DFT (PBE) predicts that KMgSb in P4/nmm (-1.5% (110) biaxial strain) has a ΔE vs. the undeformed cell of 2.138 meV atom⁻¹ and a direction-averaged in-plane stress σip (positive for tension) of -0.763 GPa.
PET-MAD-S 1.6 (machine-learned potential) gives HfVSiGe in Pmm2 ((001) plane strained biaxially by +3.6%, remaining dimensions unchanged) (remark: doubtful: it relaxed to a cell whose proportions differ from the given one's by over 8%) a ΔE vs. the undeformed cell of 36.91 meV atom⁻¹ and a direction-averaged in-plane stress σip (positive for tension) of 9.580 GPa.
DFT (PBE) predicts that pyrite-type magnesium ditelluride in Pa-3 (+1.5% (111) biaxial strain) has a ΔE vs. the undeformed cell of 3.066 meV atom⁻¹ and a direction-averaged in-plane stress σip (positive for tension) of 1.078 GPa.
EAM (force field) predicts that D023 zirconium trialuminide (-1% (001) biaxial strain) has a ΔE vs. the undeformed cell of 0.401 meV atom⁻¹ and a direction-averaged in-plane stress σip (positive for tension) of -0.383 GPa.
rigid-ion Morse (force field) predicts that Mg2Zn3O5 in Imm2 (-2.25% biaxial strain in the (001) plane) has a ΔE vs. the undeformed cell of 3.053 meV atom⁻¹ and a direction-averaged in-plane stress σip (positive for tension) of -1.945 GPa.
WC predicts that ZrSi₂O₆ in C2 (uniaxial strain ∥ [100]: +2%) has a ΔE vs. the undeformed cell of 1.354 meV atom⁻¹ and a σ_uniaxial (tensile > 0) of 1.496 GPa.
PET-OMat-S (machine-learned potential) gives Cu3Al in Pmmn (-3% biaxial strain in the (001) plane, other dimensions held) a ΔE vs. the undeformed cell of 23.25 meV atom⁻¹ and a direction-averaged in-plane stress σip (positive for tension) of -11.02 GPa.
SevenNet-0 (machine-learned potential) gives GeSi₂O₆ in C222 ((001) plane strained biaxially by -2.25%, remaining dimensions unchanged) a ΔE vs. the undeformed cell of 11.60 meV atom⁻¹ and a direction-averaged in-plane stress σip (positive for tension) of -5.684 GPa.
rigid-ion Morse (force field) predicts that Ba₃ZrTi₂O₉ in P4mm (uniaxial strain ∥ [100]: +2%) (remark: doubtful) has a ΔE vs. the undeformed cell of 3.507 meV atom⁻¹ and a σ_uniaxial (tensile > 0) of 4.036 GPa.
DFT (PBE) gives Na2TiWO6 in R3 (-0.5% uniaxial strain along [11-20]) a ΔE vs. the undeformed cell of 0.134 meV atom⁻¹ and a σ_uniaxial (tensile > 0) of -0.671 GPa.
DFT (PBEsol) predicts that B20 RuGe in P2₁3 ((001) plane strained biaxially by +3%, remaining dimensions unchanged) has a ΔE vs. the undeformed cell of 29.14 meV atom⁻¹ and a direction-averaged in-plane stress σip (positive for tension) of 10.65 GPa.
MACE-MPA-0 (machine-learned potential) predicts that NaCrSe₂ in R-3m ((0001) plane strained biaxially by +3%, remaining dimensions unchanged) has a ΔE vs. the undeformed cell of 14.52 meV atom⁻¹ and a direction-averaged in-plane stress σip (positive for tension) of 3.421 GPa.
PET-OMAD-S (machine-learned potential) gives ordered ZrW₀.₅Mo₀.₅N₂ in Cm (-1% (001) biaxial strain) a ΔE vs. the undeformed cell of 4.011 meV atom⁻¹ and a direction-averaged in-plane stress σip (positive for tension) of -5.870 GPa.
DFT (r2SCAN) predicts that ordered In₁.₅Al₀.₅O₃ in R3 ((11-20) plane strained biaxially by +1.5%, remaining dimensions unchanged) has a ΔE vs. the undeformed cell of 5.733 meV atom⁻¹ and a direction-averaged in-plane stress σip (positive for tension) of 5.712 GPa.
DFT (PBE) predicts that AgAu₂N in P4/mmm (-0.5% (001) biaxial strain) (remark: doubtful: it includes the strain energy of another functional's geometry) has a ΔE vs. the undeformed cell of 6.201 meV atom⁻¹.
GFN1-xTB (tight binding) predicts that Ge₅Sn in P2/m ((001) plane strained biaxially by +2.4%, remaining dimensions unchanged) has a ΔE vs. the undeformed cell of 13.02 meV atom⁻¹ and a direction-averaged in-plane stress σip (positive for tension) of 3.235 GPa.
DFT (PBEsol) predicts that NaBaBi in P-62m ((0001) plane strained biaxially by +2.25%, remaining dimensions unchanged) has a ΔE vs. the undeformed cell of 5.787 meV atom⁻¹ and a direction-averaged in-plane stress σip (positive for tension) of 1.171 GPa.
PET-OMat-S (machine-learned potential) gives tetragonal tungsten silicide in I4/mmm (-0.75% (100) biaxial strain) a ΔE vs. the undeformed cell of 2.189 meV atom⁻¹ and a direction-averaged in-plane stress σip (positive for tension) of -3.451 GPa.
PET-OMat-S (machine-learned potential) predicts that nickel cobalt sulphide in Fd-3m ((110) plane strained biaxially by -3.6%, remaining dimensions unchanged) has a ΔE vs. the undeformed cell of 38.45 meV atom⁻¹ and a direction-averaged in-plane stress σip (positive for tension) of -12.84 GPa.
MACE-MPA-0 (machine-learned potential) predicts that Sn2Ge3SiN8 in C2/m (-0.8% uniaxial strain along [100]) has a ΔE vs. the undeformed cell of 0.672 meV atom⁻¹ and a σ_uniaxial (tensile > 0) of -2.454 GPa.
DFT (PBEsol) gives a sheet of AsP (-0.75% biaxial strain in its plane) a ΔE vs. the undeformed cell of 1.187 meV atom⁻¹ and a mean in-plane stress (σxx + σyy)/2 (negative in compression) of -0.634 N/m.
PET-MAD-S 1.6 (machine-learned potential) predicts that MnVP2 in Pmn21 (-3% uniaxial strain along [100]) has a ΔE vs. the undeformed cell of 9.643 meV atom⁻¹ and a σ_uniaxial (tensile > 0) of -8.620 GPa.
MEAM (force field) gives rock salt titanium(III) nitride in Fm-3m (uniaxial strain ∥ [001]: -0.8%) a ΔE vs. the undeformed cell of 1.182 meV atom⁻¹ and a σ_uniaxial (tensile > 0) of -5.015 GPa.
rigid-ion Morse (force field) gives BaTiO3 in Amm2 (-1.5% biaxial strain in the (010) plane) (remark: doubtful) a ΔE vs. the undeformed cell of 6.375 meV atom⁻¹ and a direction-averaged in-plane stress σip (positive for tension) of -5.450 GPa.